alpha-alumina, complex formed by substitutional N on the O site and substitutional Zr on the Al site, charge -1, spin 1/2, about C1 symmetry, nucleus: Zr with 1 N at 2.06 Å and 5 O at 2.07 to 2.22 Å, part of the defect and with the most spin by HSE06 (remark: hardly checked against measurements for such a metal; much of the isotropic part may be the PAW potential's error; the isotropic part is numerically unsure by about 3 MHz; the orbital term is left out, and may be large; the isotropic part lacks core polarization) → isotropic ⁹¹Zr HFCC 137 MHz